Calculated properties

With PBE+D3(BJ), we obtain for ZnO a lowest optical phonon at the zone centre (negative if imaginary) of 78.88 cm⁻¹.

Calculations on rutile TiO2 (+0.75% biaxial strain parallel to (001)) with GFN1-xTB (tight binding) yield a lowest optical phonon at the zone centre (negative if imaginary) of -173.1 cm⁻¹.

With PET-MAD-S 1.6 (machine-learned potential), we obtain for monoclinic In2GaSb2P (Cm) a lowest optical phonon at the zone centre (negative if imaginary) of 52.20 cm⁻¹.

Calculations on a two-dimensional crystal of AlBr3 (constrained to the IrBr3 lattice) with GGA-PBEsol yield a lowest optical phonon at the zone centre (negative if imaginary) of 66.27 cm⁻¹.

Calculations on tetragonal BaZrO2Se (P4/mmm) with PET-MAD-S 1.6 (machine-learned potential) yield a lowest optical phonon at the zone centre (negative if imaginary) of -107.9 cm⁻¹.

With GGA-PBE, we obtain for monoclinic CdHg2Te3 (C2) (+3% uniaxial deformation along [100]) a lowest optical phonon at the zone centre (negative if imaginary) of 17.83 cm⁻¹.

With GGA-PBEsol, we obtain for trigonal LaAl2Ge2 (P-3m1) (-1.5% biaxial strain parallel to (0001)) a lowest optical phonon at the zone centre (negative if imaginary) of 102.0 cm⁻¹.

With PET-MAD-S 1.6 (machine-learned potential), we obtain for trigonal NaBaGaF6 (P312) a lowest optical phonon at the zone centre (negative if imaginary) of 45.53 cm⁻¹.

With GGA-PBE, we obtain for La4N2O3 (Pnnm) a lowest optical phonon at the zone centre (negative if imaginary) of 12.32 cm⁻¹.

Calculations on Sc2InGaO6 (R3) with GGA-PBE yield a lowest optical phonon at the zone centre (negative if imaginary) of 152.7 cm⁻¹.

With GGA-PBEsol, we obtain for MgCdZnO3 (P3m1) a lowest optical phonon at the zone centre (negative if imaginary) of 31.46 cm⁻¹.

With GGA-PBE, we obtain for FeB-type TiSi (Pnma) a lowest optical phonon at the zone centre (negative if imaginary) of 166.8 cm⁻¹.